DFT results

| Formula | Symmetry | Case | Functional | Remark | Result |
|---|---|---|---|---|---|
| intermetallic Ag5Cu | P4/mmm, #123 | - | PET-OMat-S (machine-learned potential) | - | single-crystal elastic constant C44 40.14 GPa; Voigt-Reuss-Hill Poisson ratio ν_VRH 0.393; polycrystalline longitudinal sound velocity 3.483 km/s; shear sound speed (polycrystalline) 1.465 km/s; Debye temperature (elastic) 192.6 K |
| NiGeF6 | R-3, #148 | - | HISS | - | volume 12.1 Å³ per atom |
| Zr2VC3 (zirconium vanadium carbide) | P-3m1, #164 | - | PET-OMAD-S (machine-learned potential) | - | lowest Γ-point phonon frequency excluding acoustic modes (imaginary reported as negative) 168.6 cm-1 |
| V2TaSn | Cmcm | -2.25% biaxial strain in the (001) plane | HSE06 | - | lowest Γ-point phonon frequency excluding acoustic modes (imaginary reported as negative) 78.61 cm-1 |
| La6IrO12 (lanthanum iridium oxide) | R-3, #148 | uniaxial strain ∥ [0001]: +2.4%, transverse dimensions constant | MACE-MPA-0+D3(BJ) (machine-learned potential) | without LO-TO splitting | maximum zone-center phonon frequency (no LO-TO splitting) 574 cm-1 |
| Ba2Sr2SbBr5 | Immm, #71 | - | PET-OMat-S+D3(BJ) (machine-learned potential) | - | formation energy -2.13 eV per atom |
| Cs4AuBr3 (cesium gold bromide) | Cmmm, #65 | - | r2SCAN | - | ε_∞ (isotropic average) 2.689; long-wavelength refractive index n_∞ averaged over polarisation directions 1.640 |
| Cd3Hg2Zn3S8 (cadmium mercury zinc sulfide) | P3m1, #156 | under 1.5 GPa pressure | PBEsol | without LO-TO splitting | maximum zone-center phonon frequency (no LO-TO splitting) 342 cm-1 |
| FeTaTe3 (iron tantalum telluride) | P2_1/m, #11 | - | rev-vdW-DF2 | - | electronic density of states near the Fermi level (within about 0.4 eV) 0.614 states/eV per atom; spin polarization P close to the Fermi level -8.45 %; largest atomic spin magnetic moment 2.119 μ_B |
| TiMo2Se6 (titanium molybdenum selenide) | P3m1, #156 | -1.5% isotropic strain within the (0001) plane | rVV10 | - | volume 21.2 Å³ per atom |
| La2ZrTaGe2 (lanthanum zirconium tantalum germanide) | Immm, #71 | - | HSE06 | - | Debye temperature (elastic) 235.2 K |
| intermetallic MgScZr | I4mm, #107 | - | LDA+SOC | - | electronic density of states near the Fermi level (within about 0.2 eV) 0.758 states/eV per atom; Fermi-surface average of v_F 3.029 10⁵ m/s |
| Na2ZnSiTe4 | I-4 | - | r²SCAN+rVV10 | - | formation energy -0.59 eV per atom |
| Ag3Mg2BiO6 (silver magnesium bismuth oxide) | C2/m, #12 | in the unit cell of Na3Mg2BiO6 | HISS+SOC | doubtful | theoretical smallest direct gap 2.274 eV |
| FrBiCl6 | R-3 | - | PET-MAD-S 1.6 (machine-learned potential) | - | single-crystal elastic constant C44 2.42 GPa; Voigt-Reuss-Hill Poisson ratio ν_VRH 0.321; polycrystalline longitudinal sound velocity 2.259 km/s; shear sound speed (polycrystalline) 1.159 km/s; Debye temperature (elastic) 122.4 K |
| Fr2CsH3 (francium cesium hydride) | I4/mmm, #139 | in the unit cell of Fr2RbH3 | PBEsol | - | static dielectric constant κ 10.6 |